Calculated properties

* InAl3O6 (space group R3, No. 146): HSE06@PBE calculated Eg 5.65 eV
* (100)-oriented NaAlGe surface (space group P4/nmm, No. 129), 4.2 Å thin film: PBEsol (remark: doubtful: the gap is so narrow that the bands may be crossed or inverted) calculated Eg 0.11 eV